Simulation summary

Within PBEsol on r²SCAN+rVV10 geometries, a freestanding (001)-oriented Hf0.5Zr0.5O2 thin film 6 cation layers thick, cut from the ferroelectric orthorhombic Pca2_1 phase (polar axis c, Hf and Zr in alternate planes, with 4 H2O taken up on each face and 1 × (H⁺ taken off on the positive face and H⁺ added on the negative face) per 26 Å² cell) (remark: not checked against measurements; rough, as the bare film leaves this phase) is found to have a reaction energy ΔE_rxn for H2O uptake (per cell, bare-film reference, negative if downhill) of -8.815 eV.
Within LDA on r²SCAN+rVV10 geometries, a free-standing (001) film of 4 cation layers cut from polar orthorhombic (Pca21) HfO2 (polar axis c, with 2 × (O replaced by 2 F) on each face per 26 Å² cell, faces named by its polarization as cut) (remark: not checked against measurements; the film left that phase as it relaxed, and what it became depends on the search; rough, as the bare film leaves this phase) is found to have a substitution energy per O replaced with 2 F, relative to the clean slab, with HF as reactant and H2O as by-product (negative if exothermic) of -2.919 eV.